Simulation summary

Calculations on CrB-type YGe (biaxially strained by +1.6% in the (001) plane, cell otherwise fixed) with HSE06 hybrid DFT (remark: without LO-TO splitting) yield a top optical phonon of 202 cm⁻¹.

Calculations on Mg3ZnO4 (C2/m) with DFT (PBEsol) yield a lowest optical phonon at the zone centre (negative if imaginary) of 152.5 cm⁻¹, a mean lattice thermal conductivity at 300 K of 13.66 W/(m K) and a mean lattice thermal conductivity at 300 K with a single isotope of each element of 14.18 W/(m K).

Calculations on MgPb3SeSTe2 (Pm) with HLE17 yield a hole mass (harmonic mean over directions) of 0.745 m_e.

Calculations on rhombohedral AlSc2YN4 (R-3m) (at p = 9 GPa) with PET-OMat-S (machine-learned potential) (remark: without LO-TO splitting) yield a top optical phonon of 677 cm⁻¹.

Calculations on monoclinic ZrCaP2O8 (C2/m) with DFT (PBEsol) yield a static permittivity of 16.

With HSE06 hybrid DFT, we obtain for rhombohedral Zn3Cd2SSe4 (R3m) a calculated smallest direct gap of 1.840 eV.

Calculations on tetragonal InAl2Rh3 (P4/mmm) with HSE06 hybrid DFT yield a calculated band gap of 0.0 eV.

With r2SCAN meta-GGA, we obtain for monoclinic NbCuO3 (C2/m) (ε_biax = +0.8% in the (001) plane) a longest distance from O to its first shell of neighbours of 2.071 Å and a strain normal to the (001) plane of -0.221 %.

With mBEEF, we obtain for rhombohedral MoY3O6 (R-3) (remark: doubtful: it includes the strain energy of another functional's geometry) an energy of formation of -3.4 eV per atom.

With rev-vdW-DF2, we obtain for orthorhombic AgScBaS2Se (Cmcm) (at p = 3 GPa) a calculated smallest direct gap of 1.144 eV.

With PET-OMAD-S (machine-learned potential), we obtain for cubic TaRbF3 (Pm-3m) (ε_biax = -0.75% in the (001) plane) an energy relative to the unstrained cell of 0.843 meV/atom and a mean in-plane stress, positive in tension of -1.145 GPa.

With r2SCAN meta-GGA, we obtain for hexagonal MoAs (P-6m2) (uniaxially strained by -3% along [0001], zero transverse strain) a resistivity times mean free path, ρλ (in the basal plane) of 13.69 10⁻¹⁶ Ω m², a resistivity times mean free path, ρλ (along c) of 10.00 10⁻¹⁶ Ω m², an energy relative to the unstrained cell of 20.17 meV/atom and a uniaxial stress, positive in tension of -13.79 GPa.

Calculations on tetragonal Al2GaInN4 (I-4) (biaxially strained by +3% in the (001) plane, cell otherwise fixed) with HSE06 hybrid DFT yield a calculated smallest direct gap of 2.881 eV.

Calculations on RbB2NbO6 (R-3) (on the lattice of KB2NbO6) with N12 (remark: without LO-TO splitting) yield a top optical phonon of 1270 cm⁻¹.

With r2SCAN meta-GGA, we obtain for tetragonal GaYCu2S4 (I-4) a volume of 21 Å³ per atom.

With DFT-LDA, we obtain for rock-salt ZnO (Fm-3m) (+0.5% uniaxial strain along [001]) an energy relative to the unstrained cell of 0.113 meV/atom and a uniaxial stress, positive in tension of 0.771 GPa.